First-principles data

1. Sr₃Si₂B₆O₁₆ (P1̄): hybrid DFT (HSE06) calculated direct gap Eg^dir 7.81 eV, calculated band gap including spin-orbit coupling 7.67 eV
2. Zr3Ru2In (P4/mmm): DFT (r2SCAN) average volume per atom 19.0 Å³ per atom
3. ordered Hf₀.₇₅Zr₀.₂₅Al₂ (P3m1): DFT (r2SCAN) interband imaginary permittivity ε″ at 0.5 eV 62, interband imaginary permittivity ε″ at 0.75 eV 43, interband imaginary permittivity ε″ at 1 eV 41, interband imaginary permittivity ε″ at 1.25 eV 43, interband imaginary permittivity ε″ at 1.5 eV 30, interband imaginary permittivity ε″ at 2 eV 25
4. SnAgLaSr (F4̄3m): DFT (r2SCAN) E_form -0.59 eV atom⁻¹